r²SCAN predicts that a (100) slab of monoclinic Sc₅Fe (C2/m) (10.2 Å slab) has a mean distance to the nearest neighbour of 2.746 Å, a distance between the film's outermost nuclei of 8.268 Å and a shortest distance between two atoms of 2.607 Å.